Simulation summary

In2Ge2O7 (Fd-3m) by r²SCAN+rVV10 → formation energy -1.9 eV/atom
iron boride Fe$_{5}$B$_{6}$ (Cmmm, #65) by DFT-r2SCAN → formation energy -0.2 eV/atom
PtAu (P4/nmm) by DFT-r2SCAN → formation energy 0.0 eV/atom
VAl$_{8}$ intermetallic (I4/mmm, #139) by DFT-r2SCAN → formation energy -0.1 eV/atom
yttrium bismuth cobalt oxide Y$_{6}$Bi$_{17}$CoO$_{36}$ (P1, #1) by DFT-r2SCAN → formation energy -1.9 eV/atom
sodium tin phosphide NaSn$_{2}$P$_{3}$ (Cmc2$_{1}$, #36) by DFT-r2SCAN → formation energy -0.1 eV/atom
SnGe2O6 (Pbcn) by r²SCAN+rVV10 → formation energy -1.9 eV/atom
vanadium molybdenum oxide V$_{3}$Mo$_{2}$O$_{12}$ (Pbcn, #60) by DFT-r2SCAN → formation energy -2.3 eV/atom
RuIn$_{2}$ intermetallic (P4/mmm, #123) by DFT-r2SCAN → formation energy -0.2 eV/atom
GdHg$_{5}$ intermetallic (Cmmm, #65) by DFT-r2SCAN → formation energy -0.3 eV/atom
Y$_{4}$As$_{3}$S (I4/mmm, #139) by DFT-r2SCAN → formation energy -2.0 eV/atom
Ti$_{2}$Rh$_{5}$Sn intermetallic (Pbam, #55) by r²SCAN+rVV10 → formation energy -0.8 eV/atom
ZrSi2O6 (C2/c) by DFT-r2SCAN → formation energy -3.2 eV/atom
CrNiB (Cmcm), no spin by DFT-r2SCAN → formation energy -0.2 eV/atom
iron aluminum fluoride FeAlF$_{5}$ (Immm, #71) by r²SCAN+U → formation energy -3.3 eV/atom
lead zirconium oxide PbZr$_{15}$O$_{32}$ (P1, #1) by PBE0 → formation energy -3.4 eV/atom
Heusler Ni$_{2}$CuSn by DFT-r2SCAN → formation energy -0.1 eV/atom
tellurantimony (Sb$_{2}$Te$_{3}$) by DFT-r2SCAN → formation energy -0.1 eV/atom; vs observed: formation enthalpy -56.5 kJ/mol (rhombohedral, 298 K)
Sr$_{2}$PdCu intermetallic (P6$_{3}$/mmc, #194) by r²SCAN+rVV10 → formation energy -0.3 eV/atom
ordered LaSe$_{1.75}$S$_{0.25}$ (P1, #1) by optB88-vdW → formation energy -1.9 eV/atom
Nd$_{2}$Rh$_{4}$In$_{3}$ intermetallic (Cmce, #64) by DFT-r2SCAN → formation energy -0.7 eV/atom
Y$_{6}$TeO$_{12}$ (R$\bar{3}$, #148) by DFT-r2SCAN → formation energy -3.4 eV/atom
Al$_{8}$C$_{32}$AsN$_{15}$H$_{32}$Br$_{24}$ (P1, #1) by r²SCAN+D4 → formation energy -0.4 eV/atom
Ag$_{6}$Au$_{7}$ intermetallic (R$\bar{3}$m, #166) by r²SCAN+rVV10 → formation energy 0.0 eV/atom
molybdenum arsenide MoAs$_{2}$ (C2/m, #12) by DFT-r2SCAN → formation energy -0.3 eV/atom
titanium platinum fluoride Ti$_{18}$Pt$_{42}$F (C2/m, #12), nonmagnetic calculation by DFT-r2SCAN → formation energy -0.9 eV/atom
cobalt phosphide CoP$_{2}$ (P2$_{1}$/c, #14) by r²SCAN+rVV10 → formation energy -0.5 eV/atom
rubidium mercury telluride Rb$_{2}$HgTe$_{2}$ (Ibam, #72) by optB86b-vdW → formation energy -0.8 eV/atom
ZrIn$_{3}$ intermetallic (I4/mmm, #139) by DFT-r2SCAN → formation energy -0.3 eV/atom
Mn$_{3}$O$_{2}$F$_{4}$ (P4$_{2}$/mnm, #136) by r²SCAN+U → formation energy -2.5 eV/atom
Sc2Mg3Co (P4/mmm) by DFT-r2SCAN → formation energy -0.2 eV/atom
beryllium hafnium nitride BeHf$_{6}$N$_{4}$ (C2/m, #12) by DFT-r2SCAN → formation energy -1.4 eV/atom